First-principles data

| crystal | space group | system | functional | result | expt. |
|---|---|---|---|---|---|
| Sr<sub>2</sub>FeO<sub>3</sub> | Immm, No. 71 | - | MVS | electronic density of states near the Fermi level (within about 0.2 eV) 0.129 states/eV per atom; electron spin polarization in an energy window around E<sub>F</sub> -66.83 %; maximum site-projected spin moment 3.701 Bohr magnetons | Sr2FeO3 (phase not stated): ordered moment = 3.1 μB (for Fe) |
| Ta<sub>2</sub>MoCo | P4/mmm, No. 123 | - | PBEsol | electronic density of states near the Fermi level (within about 0.2 eV) 0.802 states/eV per atom; average Fermi velocity 3.416 10⁵ m/s; Voigt–Reuss–Hill shear modulus 78.90 GPa; E<sub>VRH</sub> 213.6 GPa; C11 396.0 GPa; C12 184.8 GPa | - |
| (001) ReTe<sub>2</sub> surface | Pa-3, No. 205 | 13.1 Å film | vdW-DF2 | electronic density of states near the Fermi level (within about 0.2 eV) 0.591 states/eV per atom | - |
| (10-10) BaCu<sub>2</sub>Si surface | P6<sub>3</sub>/mmc, No. 194 | 10.7 Å film | HSE12s | electronic density of states near the Fermi level (within about 0.2 eV) 0.267 states/eV per atom | - |